| crystal | symmetry | system | functional | remark | E_vac − E_CBM [eV] |
|---|---|---|---|---|---|
| NbRhO4 | P2/c, No. 13 | (010) slab, 11.4 Å slab | HSE06 | - | 5.36 |
| AuBa2P | R3m, No. 160 | (11-20) slab, 11.4 Å slab | r2SCAN | - | 2.03 |
| BeAs2 | P21/c | (001) surface, 11.0 Å film | MS2 | - | 4.82 |
| CdMgSSe | Pmc21, No. 26 | (010) slab, 14.4 Å slab | PBEsol | - | 4.39 |
| PtVSe4 | - | freestanding sheet | PBEsol+SOC | doubtful | 4.72 |
| Pb5HgTe6 | C2/m | (010) surface, 6.8 Å film | HSE06 | - | 4.25 |
| TeSe2 | - | polonium atom occupying a tellurium lattice site in a sheet, 1 in every 12 substituted | PBEsol | - | 3.87 |
| CsSnF2Br | Cm | (010) surface, 10.7 Å film | PBEsol | - | 2.49 |